Simulation summary

Q: What does PBEsol give for platinum palladium silicide (PtPdSi₂) (Pmc2₁, #26)?
A: The density of electronic states g(E) within roughly 0.2 eV on either side of the Fermi level is 0.239 states/eV per atom.